First-principles data

formula & symmetry & case & functional & remark & result \\
\hline
Ru(0001), with a quarter layer of O in hcp hollows (2×2) & - & C atom (bonded to 3 H and Si; one of 2 alike) of intact adsorbed SiMe2Cl2, coverage 0.99 per nm² & RPBE ΔSCF on r²SCAN+rVV10 geometries & not checked against measurements; at best metastable, as a reacted form is lower & core-level C 1s binding-energy shift (relative to C bonded to 3 H and Si in gaseous SiMe2Cl2, after adding the adsorbate-free surface's work function) -0.97 eV \\
aq. HO2⁻ oxidation of SiH2(OH)-SiH2SiH3 (Si-Si bond, Si cluster model) & - & 3 further explicit waters, etchant at 1 mol/L, multistep oxidation & PBE0-D3(BJ)/SMD//B3LYP-D4 & this method missed its lab check & Gibbs energy barrier at 25 °C (largest rise from the reactants or any minimum reached first) 31.9 kJ/mol; log10 of the Eyring rate per bond in s⁻¹ (25 °C, 1 mol/L of etchant) 7.2 \\
Ti2AlC & P63/mmc & interstitial H, another low site, H next to 3 Al and 2 Ti, 1.76 Å from the nearest ideal Al site & r²SCAN & not checked against measurements & relative energy (above r2SCAN's most stable site, which has H next to 1 Al and 3 Ti; without zero-point energy) 0.22 eV \\
corundum (Al2O3) & - & substitutional Ta impurity at the Al site & DD-RSH-CAM & spin-orbit coupling matters here, and is left out; less sure for a partly filled d or f shell; a charge may not be stable; the host's gap may be too wide & transition level above valence band (-2/-4) 9.74 eV; transition level below conduction band (-2/-4) 0.24 eV \\
α-cristobalite SiO2(101) surface with 2.4 OSi(CH3)3 and 2.4 OH groups per nm² & - & Hf atom (bonded to 4 Br, and to O of the surface) of intact adsorbed HfBr4, coverage 0.61 per nm² & r²SCAN on r²SCAN+rVV10 geometries & one of several forms of this termination & Bader charge of Hf (ground state) 2.24 e; Bader charge of Hf (with the core hole, counting its charge) 2.14 e; adsorbate's gain of Bader electrons with the core hole (which overstates the charge transfer) 0.20 \\
gas-phase reaction [La(nPr)3]2 → 2 La(nPr)3 & - & - & PBE0-D3(BJ) & not checked against measurements & dissociation enthalpy at 298 K 177.5 kJ/mol; reaction entropy at 298 K and 1 bar 193 J/(mol K) \\
CoAl & Pm-3m & isolated [111] nanowire with a diameter of 0.64 nm, made, 14 atoms per repeat, as Al7Co7, 300 K, current along the wire & RPBE on rescaled PBEsol geometries & not checked against measurements & ballistic conductance 3.20 G₀; ballistic conductance per cross-sectional area 0.743 ×10¹⁵ S/m²; ratio to the bulk's ballistic conductance per area 1.76; ratio to the bulk's conductivity (at the same constant relaxation time) 1.39; share of the ballistic conductance in the majority spin channel 53 % \\
CH3I adsorbed on Si-terminated NiSi2(111) & - & - & rev-vdW-DF2 & this method missed its lab check & adsorption energy (negative if bound) -0.38 eV; formation energy (against CH4(g), HI(g) and H2(g)) 0.28 eV \\